Calculated properties

- polar orthorhombic (Pca21) HfO$_2$ with Ni on 3.12% of the cation sites and compensating vacancies on 1.56% of the O sites, σ = 0, Hf$_{31}$NiO$_{63}$ SQS (one configuration), homogeneous P reversal through Pbcm, O anions traversing the metal planes: HSE06 on r2SCAN+rVV10 geometries calculated band-gap energy (at the transition state) 4.52 eV
- Al$_2$O$_3$/SiO$_2$ on a (001)-oriented silicon substrate, O atom (bonded to 2 Al at 1.70 to 1.73 Å with an angle of 151°; 1.2 Å into the amorphous Al2O3 from the SiO2/Al2O3 interface nearest the channel's upper face) in a stack: hybrid DFT (HSE06) (remark: one small model of the interface) ground-state IAO charge of O -0.93 e
- Mo(110)-(2×1)-O (θ = 1/2, 3-fold hollow sites), reacted SiMe3(OEt) (split into C3H9Si (on O) and C2H5O (on Mo)), 0.89 nm⁻² coverage: r2SCAN on r2SCAN+rVV10 geometries (remark: other products may be lower) surface work function in the presence of the adsorbate 3.92 eV
- a-InGaZnO$_4$ obtained at a quenching rate of 270 K ps⁻¹, random O atom, in the absence of defects: r2SCAN with half a core hole (remark: such values missed their lab check; a learned potential made the glass) normalized first moment of the O K-edge XAS (528 to 548 eV, 1 eV broadening, aligned to the measured ZnO peak), averaged across the 3 sites with bonds to 1 In and 2 Zn 538.74 eV, normalized first moment of the O K-edge XAS (528 to 548 eV, 1 eV broadening, aligned to the measured ZnO peak), averaged across the 3 sites with bonds to 1 In and 3 Zn 538.78 eV
- ion-pair production in the gas phase (e + BFBr → BF⁺ + Br⁻ + e): B2GP-PLYP-D3(BJ)//ωB97X-D3(BJ) (remark: not checked against measurements) thermochemical reaction threshold ΔE(0 K) 9.77 eV
- gaseous LaOCl, name: chlorooxolanthanum: r2SCAN-D4//ωB97X-D3(BJ) (remark: not checked against measurements) vertical ionization potential 8.86 eV, first adiabatic ionization energy 8.83 eV, EA_v 0.96 eV, adiabatic electron affinity 0.97 eV, vertical detachment energy of the anion 1.07 eV
- hydroxylated bixbyite Y2O3(111), with 3.1 bridging OH per nm², surface O atom (bonded to 3 Y, and to Hf of the adsorbate; 0.5 Å below the adsorbate-free surface's top heavy atom) beside the adsorbed product of the step O-H* + HfCl4 → O-HfCl3* + HCl, coverage 0.52 per nm²: HSE06 ΔSCF on r2SCAN+rVV10 geometries (remark: its lab check passed, but had no case like this; the product may have lower forms) O 1s XPS peak position on a binding-energy scale zeroed at the adsorbate-free surface's vacuum level and calibrated with one measured line 534.05 eV, O 1s chemical shift referenced to the substrate's own O 1s line 1.25 eV
- initially bare rutile TiO2(110), after replacing 0.9 O per nm² by 2 Cl each, 1.15 nm² cell: rev-vdW-DF2//r2SCAN+rVV10 (remark: a rebuilt layer, which a real surface needn't reach; sensitive to the slab's thickness) ΔE$_{vac}$ vs. the unmodified surface (referenced to the potential deep in the slab) 0.37 eV
- aluminum nitride, nitrogen-on-aluminum antisite, charge 0, atom: N with 3 Al at 1.80 to 1.81 Å, 3.1 Å from the defect: r2SCAN ΔSCF (remark: such values missed their lab check) N 1s binding energy shift with respect to the pristine bulk -1.71 eV, N 1s BE shift due to initial-state effects, relative to the perfect lattice -1.58 eV, screening contribution to the N 1s binding-energy shift with respect to the pristine crystal -0.13 eV
- bare Co(0001) slab, reaction MoOF4 → MoF4* + O*, 0.84 nm² periodic slab model: r2SCAN+rVV10 (remark: this method missed its lab check on barriers; a higher saddle may lie on the way; a lower path may exist; a structure isn't fully relaxed; the adsorbed molecule has a nearly broken bond) activation energy E$_a$ referenced to the adsorbed state 0.77 eV
- a free-standing (010) film of 6 cation layers cut from polar orthorhombic (Pca21) Hf0.5Zr0.5O2, polar axis c, Hf and Zr in alternate planes, with 2 H2O taken up on each face per 27 Å² cell: LDA on r2SCAN+rVV10 geometries (remark: not checked against measurements; sensitive to the arrangement of H) vacuum-level difference ΔE$_{vac}$ between the two sides (absolute value) 0.00 eV
- BCl$_3$ on an unsupported h-BN monolayer, molecular adsorbate, areal density 0.74 nm⁻²: r2SCAN+rVV10 E$_{def}$(surface) 0.00 eV, adsorbate contribution to the deformation energy 0.00 eV, interaction energy between the distorted adsorbate and distorted surface -0.36 eV, E$_{ads}$,nl (nonlocal dispersion part of the adsorption energy) -0.23 eV, zero-point vibrational energy difference upon adsorption 0.01 eV, highest harmonic wavenumber of the adsorbate 944 cm^-1
- the reaction RuO4* → RuO3* + O* on Ru(0001) precovered with 7.9 CO per nm², 1.02 nm² cell: rev-vdW-DF2 (remark: this method missed its lab check on clean surfaces' barriers; the clean surface's value is doubtful; the top lies below the separated reactants or products) coverage-induced shift of the transition-state energy from its clean-surface value, both relative to the gas phase 0.94 eV
- O vacancy holding one H in amorphous Ga-Zn oxide (Ga:Zn = 1:1), defect charge -1, Ga–H bond of 1.54 Å, H to nearest O 2.71 Å: DFT (r2SCAN) (remark: a learned potential made the glass; this method's wavenumbers just missed their lab check) maximum harmonic vibrational wavenumber of H 1953 cm^-1, Bader charge of H -0.40 e
- zinc-blende boron phosphide in F$\bar{4}$3m, lithium at an interstitial site, Δμ$_i$ = 0 for all elements, relative to the elemental phases: hybrid DFT (HSE06) (remark: a lower state may be missing; not checked against measurements) formation energy ΔE$_f$ with the Fermi level at the center of the bandgap 1.19 eV, defect charge state q (E$_F$ at midgap) 1 e, formation energy (charge +1, Fermi level at VBM) 0.21 eV
- quartz (silica) in P3$_2$21, silicon–oxygen divacancy (V$_{Si}$–V$_{O}$), charge +1, spin 1/2, about C1 symmetry, nucleus: O with 1 O at 1.32 Å and 1 Si at 1.89 Å, 1.32 Å from the atom with the most spin: r2SCAN on HSE06 geometries (remark: this charge is never the stable one) nuclear quadrupole coupling constant of ¹⁷O -14.8 MHz, net spin within the atom's Voronoi cell 0.409 electrons
- substitutional La on the Pt site in freestanding 1T-PtSe$_2$ monolayer: r2SCAN+rVV10 (remark: a lower bound, as the guest's own compounds aren't counted; not checked against measurements) formation energy when neutral (Pt-rich, with La from double-hcp La) -2.82 eV, formation energy when neutral (Se-rich, with La from double-hcp La) -3.88 eV
- product complex of the vapor-phase ligand redistribution NbF$_5$ + AlI$_3$ → NbF$_4$I + AlFI$_2$, spin singlet: PBE0-D3(BJ)//ωB97X-D3(BJ) (remark: not checked against measurements) H(298 K) − ΣH(free reactants, 298 K) -110.2 kJ mol⁻¹
- ion-pair production in the gas phase (e + CS$_2$ → CS⁺ + S⁻ + e): PBE0-D3(BJ)//ωB97X-D3(BJ) (remark: not checked against measurements) thermochemical reaction threshold ΔE(0 K) 14.15 eV
- CH4 adsorbed on fluorinated monoclinic HfO2(-111), with 18.3 F per nm², coverage 0.76 per nm², intact: r2SCAN+rVV10 (remark: the surface is metastable, as it has a lower form) shortest nonbonded distance from H of the adsorbed species to Hf of the substrate surface 3.34 angstrom, maximum change in C–H bond length upon adsorption 0.003 angstrom
- gaseous (CH3)2NNH: ωB97M-V//ωB97X-D3(BJ) (remark: not checked against measurements) first adiabatic ionization energy 6.52 eV
- two-atom system of uncharged Sr and Bi in free space, lowest-lying state found, central collision (b = 0), energy in the centre-of-mass frame: scalar-relativistic ωB97M-V (remark: not checked against measurements) turning-point distance for a collision energy of 300 eV 0.997 angstrom, turning-point distance for a collision energy of 1000 eV 0.738 angstrom, turning-point distance for a collision energy of 3000 eV 0.534 angstrom
- the reaction tmm* → CH2C(CH)CH2* + H* on Mo/N-terminated β-Mo2N(001), tmm: trimethylenemethane: rev-vdW-DF2 (remark: this method missed its lab check; the program warned about an electronic state) forward activation barrier from the adsorbed reactant 0.61 eV
- elementary step CCCC* → CCC* + C* on RuAl(100) with Al termination: rev-vdW-DF2 (remark: this method missed its lab check) forward activation barrier from the adsorbed reactant 2.00 eV